Computed values

According to PBE, orthorhombic Ti2Pd3 (No. 63) has a mean density of states in a window of roughly ±0.2 eV centred on EF of 0.843 states/eV per atom. According to LDA, rhombohedral Bi3Se4 (No. 166) has a mean density of states in a window of roughly ±0.2 eV centred on EF of 0.390 states/eV per atom. At the PBEsol level, the (10-10) surface of TiNbRu4Al2 (R-3m) (6.2 Å film) shows a mean density of states in a window of roughly ±0.2 eV centred on EF of 0.666 states/eV per atom. At the PBEsol level, monoclinic Pt3NiSi4(010) (No. 11) (d_slab = 7.1 Å) shows a mean density of states in a window of roughly ±0.2 eV centred on EF of 0.369 states/eV per atom. According to optB88-vdW, orthorhombic ordered NiGe0.5Si0.5(100) (No. 31) (d_slab = 10.2 Å) has a mean density of states in a window of roughly ±0.2 eV centred on EF of 0.386 states/eV per atom. According to PBE, orthorhombic NiSi(001) (No. 62) (d_slab = 11.2 Å) has a mean density of states in a window of roughly ±0.2 eV centred on EF of 0.416 states/eV per atom. According to AM05, CrSi2-type TaGe2(0001) (d_slab = 6.7 Å) has a mean density of states in a window of roughly ±0.2 eV centred on EF of 0.938 states/eV per atom. According to MS2, rock-salt ScBi has a mean density of states in a window of roughly ±0.2 eV centred on EF of 0.177 states/eV per atom and a ⟨vF⟩ of 6.908 10⁵ m/s. At the PBEsol level, alpha-Fe(110) (d_slab = 17.7 Å) shows a mean density of states in a window of roughly ±0.2 eV centred on EF of 1.030 states/eV per atom, a spin polarisation of the electronic states near the Fermi level of 30.68 % and a largest on-site spin moment of 2.430 μ_B. At the PBE level, face-centered cubic Pd shows a mean density of states in a window of roughly ±0.2 eV centred on EF of 2.249 states/eV per atom and a ⟨vF⟩ of 2.744 10⁵ m/s. At the r2SCAN level, rhombohedral TiWCP(11-20) (No. 160) (d_slab = 4.7 Å) shows a mean density of states in a window of roughly ±0.2 eV centred on EF of 0.518 states/eV per atom. At the revPBE level, a (111) film of Co (about 8 Å thick, with Pt for the outermost Co) shows a mean density of states in a window of roughly ±0.2 eV centred on EF of 0.890 states/eV per atom, a spin polarisation of the electronic states near the Fermi level of -55.44 % and a largest on-site spin moment of 1.802 μ_B.